Calculated properties

antifluorite Li2S [Fm-3m] by PBE => lowest Γ-point phonon frequency excluding acoustic modes (imaginary reported as negative) 320.7 cm⁻¹
PtTe$_2$, nanosheet by MS2 => lowest Γ-point phonon frequency excluding acoustic modes (imaginary reported as negative) 134.6 cm⁻¹
TiTa3Co8 [P3m1] by MACE-MPA-0 (machine-learned potential) => lowest Γ-point phonon frequency excluding acoustic modes (imaginary reported as negative) 65.87 cm⁻¹
ordered Si$_{0.5}$Ge$_{0.5}$ [Pmma], ε$_{biax}$ = +2.4% in the (100) plane, all other strains zero by WC => lowest Γ-point phonon frequency excluding acoustic modes (imaginary reported as negative) 105.2 cm⁻¹
PdAg$_3$ [I4/mmm], under uniaxial strain of +3% in the [001] direction by PET-OMat-S (machine-learned potential) => lowest Γ-point phonon frequency excluding acoustic modes (imaginary reported as negative) 108.1 cm⁻¹
LaAl$_2$ [Fd-3m], constrained to the CaAl$_2$ lattice by PET-MAD-S 1.6 (machine-learned potential) => lowest Γ-point phonon frequency excluding acoustic modes (imaginary reported as negative) 94.58 cm⁻¹
LiRuN [P63mc] by TPSS (remark: doubtful) => lowest Γ-point phonon frequency excluding acoustic modes (imaginary reported as negative) 50.32 cm⁻¹
Hg$_6$SeS$_2$Te$_3$ [P31m] by PET-OMat-S (machine-learned potential) => lowest Γ-point phonon frequency excluding acoustic modes (imaginary reported as negative) 17.88 cm⁻¹
hcp Ru by r2SCAN => lowest Γ-point phonon frequency excluding acoustic modes (imaginary reported as negative) 192.1 cm⁻¹
Mo4TiN5 [R-3m] by SevenNet-l3i5 (machine-learned potential) => lowest Γ-point phonon frequency excluding acoustic modes (imaginary reported as negative) -122.7 cm⁻¹
ordered Si$_{0.375}$Ge$_{0.625}$ [Pmm2], ε$_{biax}$ = +1.5% in the (100) plane, all other strains zero by GFN1-xTB (tight binding) => lowest Γ-point phonon frequency excluding acoustic modes (imaginary reported as negative) 69.84 cm⁻¹
PbTe, nanosheet, constrained to the SnTe lattice by SevenNet-l3i5 (machine-learned potential) => lowest Γ-point phonon frequency excluding acoustic modes (imaginary reported as negative) 30.09 cm⁻¹
ordered Hg$_{0.5}$Zn$_{0.5}$S [P3m1], constrained to the HgZnSe$_2$ lattice by PBEsol => lowest Γ-point phonon frequency excluding acoustic modes (imaginary reported as negative) 44.33 cm⁻¹
trigonal Te, under uniaxial strain of -1.5% in the [11-20] direction by PBE+D3(BJ) => lowest Γ-point phonon frequency excluding acoustic modes (imaginary reported as negative) 76.52 cm⁻¹
ordered Ta$_{0.5}$Nb$_{0.5}$Sb [Imm2] by SevenNet-l3i5 (machine-learned potential) (remark: doubtful: it relaxed to a cell whose proportions differ from the given one's by over 8%) => lowest Γ-point phonon frequency excluding acoustic modes (imaginary reported as negative) 84.70 cm⁻¹
Cs$_2$ZrWCl$_6$ [P-3m1] by PBE => lowest Γ-point phonon frequency excluding acoustic modes (imaginary reported as negative) -206.4 cm⁻¹
LuTaO$_4$ [P2$_1$] by MACE-MPA-0 (machine-learned potential) => lowest Γ-point phonon frequency excluding acoustic modes (imaginary reported as negative) 98.72 cm⁻¹
HfWTi$_3$C$_5$ [R3m] by PET-OMAD-S (machine-learned potential) => lowest Γ-point phonon frequency excluding acoustic modes (imaginary reported as negative) 91.71 cm⁻¹
ZrSe$_2$, nanosheet by LDA => lowest Γ-point phonon frequency excluding acoustic modes (imaginary reported as negative) 113.9 cm⁻¹
SnCO$_4$ [I-4] by MACE-MPA-0+D3(BJ) (machine-learned potential) => lowest Γ-point phonon frequency excluding acoustic modes (imaginary reported as negative) 151.6 cm⁻¹
AlZn [Pmma] by PBE => lowest Γ-point phonon frequency excluding acoustic modes (imaginary reported as negative) 62.78 cm⁻¹
HfZr$_2$SiO$_8$ [P-4m2] by MACE-MPA-0 (machine-learned potential) => lowest Γ-point phonon frequency excluding acoustic modes (imaginary reported as negative) -223.2 cm⁻¹
HfVS$_4$ [Pc] by MACE-MPA-0 (machine-learned potential) => lowest Γ-point phonon frequency excluding acoustic modes (imaginary reported as negative) 64.91 cm⁻¹
LaCu$_2$ [P6/mmm] by PBEsol => lowest Γ-point phonon frequency excluding acoustic modes (imaginary reported as negative) 122.4 cm⁻¹
Al$_3$P$_2$As [P3m1], under uniaxial strain of +0.5% in the [0001] direction by PBEsol => lowest Γ-point phonon frequency excluding acoustic modes (imaginary reported as negative) 74.71 cm⁻¹, ε$_∞$ (isotropic average) 8.717
Pt$_2$Al$_3$ [P-3m1], ε$_{biax}$ = -2.4% in the (0001) plane, all other strains zero by MEAM (force field) => lowest Γ-point phonon frequency excluding acoustic modes (imaginary reported as negative) 145.9 cm⁻¹
LiFeNbO$_4$ [Imma] by PET-OMat-S (machine-learned potential) => lowest Γ-point phonon frequency excluding acoustic modes (imaginary reported as negative) -134.0 cm⁻¹
RbO4I [F-43m] by PBE => lowest Γ-point phonon frequency excluding acoustic modes (imaginary reported as negative) -95.20 cm⁻¹
wurtzite AlN [P6$_3$mc], under uniaxial strain of +0.5% in the [1-100] direction by PBEsol => lowest Γ-point phonon frequency excluding acoustic modes (imaginary reported as negative) 235.4 cm⁻¹, ε$_∞$ (isotropic average) 4.568 [experiment: unstrained AlN (P63mc): electronic permittivity = 4.6]
PbMgSSe [R3m] by PBE => lowest Γ-point phonon frequency excluding acoustic modes (imaginary reported as negative) 37.79 cm⁻¹, ε$_∞$ (isotropic average) 6.866, directionally averaged long-wavelength refractive index 2.620, birefringence Δn (n$_e$ − n$_o$) -0.008
hexagonal InN, (10-10)-plane biaxial strain: -1.5% by PET-MAD-S 1.6+D3(BJ) (machine-learned potential) => lowest Γ-point phonon frequency excluding acoustic modes (imaginary reported as negative) 86.51 cm⁻¹
InAlSn2O6 [R3] by MACE-MPA-0 (machine-learned potential) => lowest Γ-point phonon frequency excluding acoustic modes (imaginary reported as negative) 76.24 cm⁻¹